Simulation summary

amorphous ternary oxide containing gallium and zinc in a mole ratio of 1 to 1, O atom (neighbours Ga at 1.88 Å (which has 4 O), Ga at 1.88 Å (4 O), Ga at 1.89 Å (4 O); 2.84 Å from the defect) at an O vacancy holding one H (charge +1; as H on metal; the missing O was bonded to 1 Ga and 3 Zn; nearest metals Zn at 2.0 Å, Zn at 2.0 Å, Ga at 2.1 Å, Zn at 2.1 Å and Ga at 3.2 Å)
functional: r²SCAN
remark: not checked against measurements; a learned potential made the glass; without the cell's charged background, about 0.2 eV higher per unit of positive charge; with the core hole its sign may differ
O 1s binding energy shift in the initial-state approximation, relative to the O mean in the pristine film: 0.48 eV
O 1s BE shift (initial state only, same atom, defective minus pristine): 0.63 eV

amorphous ternary oxide containing indium and gallium in a mole ratio of 1 to 5, O atom (bonded to 3 Ga; 3.05 Å from the defect) at an O vacancy holding one H (charge -1; as H on metal; the missing O was bonded to 3 Ga; nearest metals Ga at 1.7 Å, Ga at 1.8 Å, Ga at 2.2 Å, In at 3.2 Å and Ga at 3.4 Å)
functional: r²SCAN
remark: not checked against measurements; a learned potential made the glass; metals trap two of the electrons, and in HSE06 such forms are almost never as stable as charge +1; without the cell's charged background, about 0.2 eV higher per unit of positive charge; with the core hole its sign may differ
O 1s binding energy shift in the initial-state approximation, relative to the O mean in the pristine film: -0.20 eV
O 1s BE shift (initial state only, same atom, defective minus pristine): 0.01 eV

amorphous In-Ga-Zn-O (In:Ga:Zn = 3:2:1), O atom (bonded to 1 In, 2 Ga and 1 Zn; 4.00 Å from the defect) at an O vacancy holding two H (charge +2; as one H on metal and a hydroxyl; the missing O was bonded to 2 In and 1 Ga; nearest metals In at 2.0 Å, In at 2.1 Å, Ga at 2.8 Å, Ga at 3.0 Å and Ga at 3.4 Å)
functional: r²SCAN
remark: not checked against measurements; a learned potential made the glass; without the cell's charged background, about 0.2 eV higher per unit of positive charge; with the core hole its sign may differ
O 1s binding energy shift in the initial-state approximation, relative to the O mean in the pristine film: 0.68 eV
O 1s BE shift (initial state only, same atom, defective minus pristine): 0.22 eV